First-principles data

Compound	Space group	Theory	Shear modulus [GPa]	Elastic modulus (E) [GPa]	Poisson's ratio	ρ [g/cm3]	Bulk modulus B [GPa]	Universal elastic anisotropy (AU)
Ru₆ZrYB₄	Pmmm	r2SCAN meta-GGA	112	292	0.31	8.95	251	0.15
FeCr₃W₂	R3̄m	r2SCAN meta-GGA	103	274	0.33	12.5	275	0.19
CrFeTeO₆	P4₂nm	r2SCAN+U	108	277	0.28	5.76	210	1.3
Hf4CoGa3	Pmm2	r2SCAN meta-GGA	64.3	166	0.29	11.4	132	3.2
CoLuC	P4₂/mmc	r2SCAN meta-GGA	72.7	187	0.28	9.55	141	1.2
PdMoZrHf	P4mm	r2SCAN meta-GGA	53.0	143	0.35	10.7	157	0.23
LaNb(PO4)2(SO4)	Cc	r2SCAN meta-GGA	25.5	67.2	0.32	3.19	61.9	3.8
InZnTiMg	Pmmm	r2SCAN meta-GGA	54.3	133	0.22	5.80	79.7	0.33
FeRuRh2Ir4	P4/mmm	r2SCAN meta-GGA	178	449	0.26	17.1	311	0.38
Ga₂ZnIr₄Ni	P4/mmm	r2SCAN meta-GGA	108	285	0.31	16	253	0.33
Cu₂YLa	Amm2	r2SCAN meta-GGA	13.8	38.4	0.39	6.33	59.2	2.8
VFeB4	P6/mmm	r2SCAN meta-GGA	164	398	0.21	5.41	208	1.0
Sc₄P₃	I4̄3d	r2SCAN meta-GGA	53.3	137	0.28	3.63	105	0.19
SrAuZnSi2	I-4m2	r2SCAN meta-GGA	51.0	128	0.25	7.00	85.2	0.18
MnCoRuAl	F-43m	r2SCAN meta-GGA	113	280	0.24	7.97	181	0.64
GaIn₄RhY	P4/mmm	r2SCAN meta-GGA	41.2	106	0.28	7.80	80.0	0.16